Task: estimate the transition-state theory on optB88-vdW//r²SCAN+rVV10 result for the reaction F* + RuO4 → RuO4F* (bound by one of its O in the place of that F) on amorphous HfO2 with 6.7 F per nm² (1.19 nm² cell, gas at 10 Pa) (remark: r2SCAN+rVV10 missed its lab check on sticking probabilities; one patch of a glass that a learned potential made; the product can fall back, so it assumes a further step that takes 1 s; the slab has a lower form).
Answer: log₁₀ of the net reaction rate per surface site (s⁻¹) at 150 °C, side reactions ignored -19.2, log₁₀ of the net reaction rate per surface site (s⁻¹) at 250 °C, side reactions ignored -17.9, log₁₀ of the net reaction rate per surface site (s⁻¹) at 350 °C, side reactions ignored -17.1 and log₁₀ of the net reaction rate per surface site (s⁻¹) at 450 °C, side reactions ignored -16.4

Task: estimate the transition-state theory on r²SCAN+rVV10 result for the reaction Mo(CO)6 → Mo(CO)5* + CO on α-cristobalite SiO<sub>2</sub>(101) slab terminated with chlorine at 4.9 atoms/nm² (1.63 nm² cell, gas at 10 Pa) (remark: this method missed its lab check on sticking probabilities).
Answer: log₁₀ of the net reaction rate per surface site (s⁻¹) at 150 °C, side reactions ignored -12.2, log₁₀ of the net reaction rate per surface site (s⁻¹) at 250 °C, side reactions ignored -9.7, log₁₀ of the net reaction rate per surface site (s⁻¹) at 350 °C, side reactions ignored -7.9 and log₁₀ of the net reaction rate per surface site (s⁻¹) at 450 °C, side reactions ignored -6.7

Task: estimate the transition-state theory on r²SCAN+rVV10 result for the reaction MoOF4 → MoOF3* + F* at a full inhibitor layer of bis(dimethylamino)dimethylsilane (bound by SiMe2(NMe2)2 → SiC6H17N2* + ½ H2; 2.0 per nm²), less one molecule per cell, on bare (110) face of molybdenum (1.54 nm² cell, gas at 10 Pa) (remark: not checked against measurements; the product can fall back, so it assumes a further step that takes 1 s; with estimated vibrations).
Answer: log₁₀ of the net reaction rate per surface site (s⁻¹) at 250 °C, side reactions ignored 1.6, log₁₀ of the net reaction rate per surface site (s⁻¹) at 400 °C, side reactions ignored 1.3 and log₁₀ of the net reaction rate per surface site (s⁻¹) at 550 °C, side reactions ignored 1.0

Q: What does transition-state theory on optB88-vdW//r²SCAN+rVV10 give for the reaction AlMe3 → AlMe2* + Me* (AlMe3 = trimethylaluminium) at a full inhibitor layer of (dimethylamino)trimethylsilane (bound by SiMe3(NMe2) → SiC5H14N* + ½ H2; 2.0 per nm²), less one molecule per cell, on bare (110) face of tungsten (1.48 nm² cell, gas at 10 Pa) (remark: not checked against measurements; the product can fall back, so it assumes a further step that takes 1 s; with estimated vibrations)?
A: The log₁₀ of the net reaction rate per surface site (s⁻¹) at 150 °C, side reactions ignored is 4.2, the log₁₀ of the net reaction rate per surface site (s⁻¹) at 250 °C, side reactions ignored is 3.6 and the log₁₀ of the net reaction rate per surface site (s⁻¹) at 350 °C, side reactions ignored is 2.7.

Q: What does transition-state theory on rev-vdW-DF2//r²SCAN+rVV10 give for the reaction [C2H3O2]* + HfCp2Cl2 → Cl* + [C2H3O2]Hf(C5H5)2Cl* (HfCp2Cl2 = dichlorobis(cyclopentadienyl)hafnium) at a full inhibitor layer of acetic acid (bound by AcOH → C2H3O2* + ½ H2; 6.7 per nm²) on bare (111) face of copper (1.48 nm² cell, gas at 10 Pa) (remark: not checked against measurements; a higher saddle may lie on the way; a surface atom is drawn up, over an unknown barrier; an unconfirmed saddle; the product can fall back, so it assumes a further step that takes 1 s; with estimated vibrations)?
A: The log₁₀ of the net reaction rate per surface site (s⁻¹) at 150 °C, side reactions ignored is -22.9, the log₁₀ of the net reaction rate per surface site (s⁻¹) at 250 °C, side reactions ignored is -21.3 and the log₁₀ of the net reaction rate per surface site (s⁻¹) at 350 °C, side reactions ignored is -20.2.

Q: What does transition-state theory on HSE06-D3(BJ)//r²SCAN+rVV10 give for the reaction [C2H3O2]* + MoO2Cl2 → Cl* + [C2H3O2]MoO2Cl at a full inhibitor layer of acetic acid (bound by AcOH + NH2* → C2H3O2* + NH3; 4.3 per nm²) on a-Si<sub>3</sub>N<sub>4</sub> with 4.3 NH<sub>2</sub>/nm² and 4.3 NH/nm² (1.16 nm² cell, gas at 10 Pa) (remark: not checked against measurements; from a constrained structure, not a true saddle; its edge-sharing tetrahedra may be unusually reactive; one patch of a glass that a learned potential made; the slab has a lower form; with estimated vibrations)?
A: The log₁₀ of the net reaction rate per surface site (s⁻¹) at 250 °C, side reactions ignored is -9.6, the log₁₀ of the net reaction rate per surface site (s⁻¹) at 400 °C, side reactions ignored is -7.5 and the log₁₀ of the net reaction rate per surface site (s⁻¹) at 550 °C, side reactions ignored is -6.1.

Q: What does transition-state theory on optB88-vdW//r²SCAN+rVV10 give for the reaction Hf(NO3)4 → Hf(NO3)3* + NO3* (with one of the surface's OH pulled off it and onto the Hf) on a-Ta<sub>2</sub>O<sub>5</sub> (4.7 OH/nm²) (1.27 nm² cell, gas at 10 Pa) (remark: r2SCAN+rVV10 missed its lab check on sticking probabilities; one patch of a glass that a learned potential made; the product can fall back, so it assumes a further step that takes 1 s; the slab has a lower form; with estimated vibrations)?
A: The log₁₀ of the net reaction rate per surface site (s⁻¹) at 150 °C, side reactions ignored is -5.8, the log₁₀ of the net reaction rate per surface site (s⁻¹) at 250 °C, side reactions ignored is -4.6, the log₁₀ of the net reaction rate per surface site (s⁻¹) at 350 °C, side reactions ignored is -3.8 and the log₁₀ of the net reaction rate per surface site (s⁻¹) at 450 °C, side reactions ignored is -3.7.

Q: What does transition-state theory on optB88-vdW//r²SCAN+rVV10 give for the reaction Ru(dmbd)(CO)3 → C9H9O3Ru* + H* (by C-H scission; Ru(dmbd)(CO)3 = tricarbonyl(2,3-dimethylbutadiene)ruthenium) at a full inhibitor layer of ethanol (bound by EtOH → C2H5O* + ½ H2; 5.7 per nm²) on bare (0001) face of ruthenium (1.57 nm² cell, gas at 10 Pa) (remark: not checked against measurements; an unconfirmed saddle; assumes that the H is carried off; the inhibitors move aside, over an unknown barrier; with estimated vibrations)?
A: The log₁₀ of the net reaction rate per surface site (s⁻¹) at 150 °C, side reactions ignored is -19.6, the log₁₀ of the net reaction rate per surface site (s⁻¹) at 250 °C, side reactions ignored is -16.5 and the log₁₀ of the net reaction rate per surface site (s⁻¹) at 350 °C, side reactions ignored is -14.2.

Task: estimate the transition-state theory on HSE06-D3(BJ)//r²SCAN+rVV10 result for the reaction N-H* + Si2H6 → N-SiH3* + SiH4 on a-Si<sub>2</sub>N<sub>2</sub>O with NH<sub>2</sub>, OH and NH surface densities of 1.7, 3.4 and 3.4 nm⁻² (1.18 nm² cell, gas at 10 Pa) (remark: r2SCAN+rVV10 missed its lab check on sticking probabilities; its edge-sharing tetrahedra may be unusually reactive; one patch of a glass that a learned potential made; the slab has a lower form; with estimated vibrations).
Answer: log₁₀ of the net reaction rate per surface site (s⁻¹) at 150 °C, side reactions ignored -13.2, log₁₀ of the net reaction rate per surface site (s⁻¹) at 250 °C, side reactions ignored -10.6, log₁₀ of the net reaction rate per surface site (s⁻¹) at 350 °C, side reactions ignored -8.7 and log₁₀ of the net reaction rate per surface site (s⁻¹) at 450 °C, side reactions ignored -7.4

Task: estimate the transition-state theory on r²SCAN+rVV10 result for the reaction GeH4 → GeH3* + H* (opening one of the surface's Si-Si bonds) on H/Si(100)-(2×1) at one H per dimer atom (1.18 nm² cell, gas at 10 Pa) (remark: this method missed its lab check on sticking probabilities).
Answer: log₁₀ of the net reaction rate per surface site (s⁻¹) at 150 °C, side reactions ignored -23.2, log₁₀ of the net reaction rate per surface site (s⁻¹) at 250 °C, side reactions ignored -18.3, log₁₀ of the net reaction rate per surface site (s⁻¹) at 350 °C, side reactions ignored -14.9 and log₁₀ of the net reaction rate per surface site (s⁻¹) at 450 °C, side reactions ignored -12.5

Q: What does transition-state theory on optB88-vdW//r²SCAN+rVV10 give for the reaction Et2S → C4H9S* + H* (by C-H scission, with the H going to the surface's N; Et2S = diethyl sulfide) on pristine TiN(100) (1.16 nm² cell, gas at 10 Pa) (remark: r2SCAN+rVV10 missed its lab check on sticking probabilities; the product can fall back, so it assumes a further step that takes 1 s; with estimated vibrations)?
A: The log₁₀ of the net reaction rate per surface site (s⁻¹) at 150 °C, side reactions ignored is -13.8, the log₁₀ of the net reaction rate per surface site (s⁻¹) at 250 °C, side reactions ignored is -13.5, the log₁₀ of the net reaction rate per surface site (s⁻¹) at 350 °C, side reactions ignored is -13.3 and the log₁₀ of the net reaction rate per surface site (s⁻¹) at 450 °C, side reactions ignored is -13.2.

Task: estimate the transition-state theory on r²SCAN+rVV10 result for the reaction O-H* + Mo(MeCp)(CO)2(NO) → O-Mo(CO)2(NO)* + MeCpH (Mo(MeCp)(CO)2(NO) = dicarbonyl(methylcyclopentadienyl)(nitrosyl)molybdenum) at a full inhibitor layer of (dimethylamino)trimethylsilane (bound by SiMe3(NMe2) + H* → SiC3H9* + C2H7N; 2.7 per nm²), less one molecule per cell, on a-Al<sub>2</sub>O<sub>3</sub> (7.2 OH/nm²) (1.11 nm² cell, gas at 10 Pa) (remark: not checked against measurements; an unconfirmed saddle; one patch of a glass that a learned potential made; the slab has a lower form; with estimated vibrations).
Answer: log₁₀ of the net reaction rate per surface site (s⁻¹) at 150 °C, side reactions ignored -10.8, log₁₀ of the net reaction rate per surface site (s⁻¹) at 250 °C, side reactions ignored -9.2 and log₁₀ of the net reaction rate per surface site (s⁻¹) at 350 °C, side reactions ignored -8.1

Task: estimate the transition-state theory on ωB97M-V//r²SCAN+rVV10 result for the reaction N-H* + Hf(OtBu)4 → N-Hf(OtBu)3* + tBuOH (Hf(OtBu)4 = tetrakis(tert-butoxo)hafnium) on AlN(0001) with 3/4 ML NH<sub>2</sub> and 1/4 ML NH<sub>3</sub> on the top-layer Al atoms (1.00 nm² cell, gas at 10 Pa) (remark: r2SCAN+rVV10 missed its lab check on sticking probabilities; crowded by its periodic images; the polar slab has an unscreened field).
Answer: log₁₀ of the net reaction rate per surface site (s⁻¹) at 150 °C, side reactions ignored -4.7, log₁₀ of the net reaction rate per surface site (s⁻¹) at 250 °C, side reactions ignored -5.2, log₁₀ of the net reaction rate per surface site (s⁻¹) at 350 °C, side reactions ignored -5.6 and log₁₀ of the net reaction rate per surface site (s⁻¹) at 450 °C, side reactions ignored -5.8